| Compound | Case | Functional | Remark | Initial-state O 1s core-level shift (CLS) from the mean O binding energy in the defect-free film [eV] | Initial-state chemical shift of the O 1s XPS binding energy from the same atom's defect-free value [eV] |
|---|---|---|---|---|---|
| non-crystalline InGaZnO₄ | O atom (bonded to 2 Ga and 1 Zn; 3.01 Å from the defect) at an O vacancy (charge +2; the missing O was bonded to 1 In, 1 Ga and 2 Zn; nearest metals Zn at 1.9 Å, Ga at 2.0 Å, Zn at 2.4 Å, In at 2.5 Å and Ga at 3.2 Å) | r2SCAN meta-GGA | not checked against measurements; a learned potential made the glass; without the cell's charged background, about 0.2 eV higher per unit of positive charge; with the core hole its sign may differ | 0.20 | 0.25 |
| amorphous mixed oxide of indium, gallium and zinc in the atomic proportions 2:1:3 | O atom (bonded to 2 Ga and 1 Zn; 3.30 Å from the defect) at an O vacancy holding one H (charge -1; as H on metal; the missing O was bonded to 2 In and 2 Zn; nearest metals In at 2.2 Å, In at 2.3 Å, Zn at 2.4 Å, Ga at 2.9 Å and Zn at 3.0 Å) | r2SCAN meta-GGA | not checked against measurements; a learned potential made the glass; it may ionize in a larger cell; metals trap two of the electrons, and in HSE06 such forms are almost never as stable as charge +1; without the cell's charged background, about 0.2 eV higher per unit of positive charge; with the core hole its sign may differ | -0.04 | -0.22 |
| amorphous mixed oxide of indium, gallium and zinc in the atomic proportions 1:3:6 | O atom (bonded to 2 Ga and 1 Zn; 3.78 Å from the defect) at interstitial H (charge +1; as a hydroxyl; nearest metals Ga at 2.4 Å, Ga at 2.5 Å, Zn at 2.8 Å, In at 3.4 Å and Zn at 3.5 Å) | r2SCAN meta-GGA | not checked against measurements; a learned potential made the glass; without the cell's charged background, about 0.2 eV higher per unit of positive charge; with the core hole its sign may differ | 0.51 | 0.33 |
| amorphous Ga-Zn oxide (Ga:Zn = 1:5) | O atom (bonded to 4 Zn; 2.86 Å from the defect) at an O vacancy with one H 2.3 Å away (charge -1; as H on metal; the missing O was bonded to 2 Ga and 1 Zn; the metals nearest to the vacant site are Ga at 1.6 Å, Ga at 1.8 Å, Zn at 2.5 Å, Zn at 2.9 Å and Zn at 3.3 Å) | r2SCAN meta-GGA | not checked against measurements; a learned potential made the glass; metals trap two of the electrons, and in HSE06 such forms are almost never as stable as charge +1; without the cell's charged background, about 0.2 eV higher per unit of positive charge; with the core hole its sign may differ | -0.08 | -0.46 |
| amorphous mixed oxide of indium, gallium and zinc in the atomic proportions 4:1:1 | O atom (bonded to 2 In and 1 Ga; 3.78 Å from the defect) at an O vacancy with one H 2.9 Å away (charge -1; as H on metal; the missing O was bonded to 3 In and 1 Zn; the metals nearest to the vacant site are In at 1.9 Å, In at 2.1 Å, Zn at 2.2 Å, In at 2.2 Å and In at 3.6 Å) | r2SCAN meta-GGA | not checked against measurements; a learned potential made the glass; it may ionize in a larger cell; metals trap two of the electrons, and in HSE06 such forms are almost never as stable as charge +1; without the cell's charged background, about 0.2 eV higher per unit of positive charge; with the core hole its sign may differ | 0.11 | 0.08 |
| amorphous ternary oxide containing indium and gallium in a mole ratio of 2 to 1 | O atom (bonded to 2 In and 1 Ga; 3.23 Å from the defect) at interstitial H (charge +1; as a hydroxyl; nearest metals In at 2.5 Å, In at 2.5 Å, In at 2.8 Å, In at 3.0 Å and In at 3.1 Å) | r2SCAN meta-GGA | not checked against measurements; a learned potential made the glass; without the cell's charged background, about 0.2 eV higher per unit of positive charge; with the core hole its sign may differ | 0.39 | 0.04 |
| amorphous ternary oxide containing gallium and zinc in a mole ratio of 5 to 1 | O atom (of a hydroxyl; neighbours Ga at 1.94 Å (which has 3 O), Ga at 2.03 Å (6 O), Zn at 2.10 Å (5 O); H at 1.019 Å; 1.02 Å from the defect) at interstitial H (charge -1; as a hydroxyl; nearest metals Zn at 2.5 Å, Ga at 2.5 Å, Ga at 2.6 Å, Ga at 2.6 Å and Ga at 2.8 Å) | r2SCAN meta-GGA | not checked against measurements; a learned potential made the glass; metals trap two of the electrons; without the cell's charged background, about 0.2 eV higher per unit of positive charge; with the core hole its sign may differ | 0.20 | 0.63 |
| amorphous ternary oxide containing gallium and zinc in a mole ratio of 2 to 1 | O atom (bonded to 2 Ga; 2.69 Å from the defect) at an O vacancy with one H 2.8 Å away (charge -1; as H on metal; the missing O was bonded to 2 Ga and 1 Zn; the metals nearest to the vacant site are Ga at 1.5 Å, Ga at 1.5 Å, Zn at 2.6 Å, Ga at 3.5 Å and Zn at 3.5 Å) | r2SCAN meta-GGA | not checked against measurements; a learned potential made the glass; metals trap two of the electrons; without the cell's charged background, about 0.2 eV higher per unit of positive charge; with the core hole its sign may differ | -0.88 | -0.11 |
| amorphous mixed oxide of indium, gallium and zinc in the atomic proportions 3:1:1 | O atom (bonded to 2 In and 1 Ga; 3.50 Å from the defect) at interstitial H (charge -1; as a hydroxyl; nearest metals Ga at 2.4 Å, Ga at 2.4 Å, In at 3.0 Å, In at 3.0 Å and Zn at 3.3 Å) | r2SCAN meta-GGA | not checked against measurements; a learned potential made the glass; metals trap two of the electrons, and in HSE06 such forms are almost never as stable as charge +1; includes a lasting rearrangement of the glass; without the cell's charged background, about 0.2 eV higher per unit of positive charge; with the core hole its sign may differ | -0.06 | -0.27 |
| amorphous ternary oxide containing indium and gallium in a mole ratio of 1 to 1 | O atom (neighbours Ga at 1.82 Å (which has 4 O), Ga at 1.84 Å (4 O), In at 2.24 Å (6 O); 1.98 Å from the defect) at an O vacancy (charge +2; the missing O was bonded to 1 In and 2 Ga; nearest metals Ga at 2.2 Å, Ga at 2.3 Å, In at 2.5 Å, Ga at 2.8 Å and Ga at 3.6 Å) | r2SCAN meta-GGA | not checked against measurements; a learned potential made the glass; without the cell's charged background, about 0.2 eV higher per unit of positive charge; with the core hole its sign may differ | 1.15 | 0.98 |
| amorphous ternary oxide containing indium and gallium in a mole ratio of 1 to 5 | O atom (bonded to 3 Ga; 3.17 Å from the defect) at an O vacancy with one H 3.2 Å away (charge -1; as H on metal; the missing O was bonded to 3 Ga; the metals nearest to the vacant site are Ga at 1.6 Å, In at 1.8 Å, Ga at 2.1 Å, Ga at 3.1 Å and Ga at 3.4 Å) | r2SCAN meta-GGA | not checked against measurements; a learned potential made the glass; metals trap two of the electrons, and in HSE06 such forms are almost never as stable as charge +1; without the cell's charged background, about 0.2 eV higher per unit of positive charge; with the core hole its sign may differ | -0.02 | -0.08 |
| amorphous mixed oxide of indium, gallium and zinc in the atomic proportions 2:1:1 | O atom (bonded to 1 In, 1 Ga and 2 Zn; 3.09 Å from the defect) at an O vacancy (charge 0; the missing O was bonded to 3 In and 1 Zn; nearest metals In at 1.8 Å, Zn at 2.1 Å, In at 2.3 Å, In at 2.3 Å and Ga at 3.3 Å) | r2SCAN meta-GGA | not checked against measurements; a learned potential made the glass; with the core hole its sign may differ | -0.27 | 0.02 |